Computed values

Crystal; System; Theory; Weight of Y-centered 4d orbitals in the relaxed anion's excess-electron orbital [%]; Weight of Y-centered 5s orbitals in the relaxed anion's excess-electron orbital [%]; Contribution from outside the free atoms' occupied shells to the extra electron's orbital in the optimised anion [%]; r.m.s. radius of the attached electron's orbital in the geometry-optimised anion [Å]
gaseous YCl3(OMe2); name: trichloro(dimethyl ether)yttrium; ωB97M-V//ωB97X-D3(BJ); 36; 34; 23; 2.3